Computed values

crystal; case; theory; result
single Zn atom on free-standing graphene with a C monovacancy whose 3 edge atoms are substituted by N; adsorption site, 71-atom periodic sheet; r²SCAN+rVV10; work function of the face carrying the atom 4.21 eV
L21 GaHfNi2; r²SCAN geometry; r²SCAN + spin-orbit coupling; "ballistic conductance per unit area across the (001) plane 0.636 ×10¹⁵ S/m²; ballistic conductance per unit area across the (110) plane 0.702 ×10¹⁵ S/m²; ballistic conductance per unit area across the (111) plane 0.747 ×10¹⁵ S/m²"